Calculated properties

## KMnAlF6 in Imma
r2SCAN results
net moment: 0.00 μB/atom

## Si3TiO8 in Cmmm
PBE results
energy of formation: -1.97 eV/atom

## GeGa2S4 in I-4m2
PBE results
remark: doubtful: it includes the strain energy of another functional's geometry
energy of formation: -0.33 eV/atom

## Cu2InAlO4 in P-3m1, +1% biaxial strain in the (10-10) plane
PET-OMAD-S+D3(BJ) (machine-learned potential) results
lowest optical phonon at the zone centre (negative if imaginary): 46.01 cm⁻¹

## Cd2ZnTe3 in P3m1
PBEsol results
elastic constant C33: 76.97 GPa
elastic constant C44: 14.29 GPa
Poisson's ratio (Hill average): 0.333
longitudinal speed of sound in a polycrystal: 3.356 km/s
transverse speed of sound in a polycrystal: 1.677 km/s
elastic Debye temperature: 176.3 K

## LiGaS2 in Fdd2
LDA results
remark: doubtful: it includes the strain energy of another functional's geometry
energy relative to the Pmn21 order: -94.61 meV/atom

## Nb4AlSiC2 in Pm, at 20 GPa
PBEsol results
volume: 12.7 Å³/atom

## NbMoO4 in Cmmm
PBE results
density of states at the Fermi level: 0.571 states/eV per atom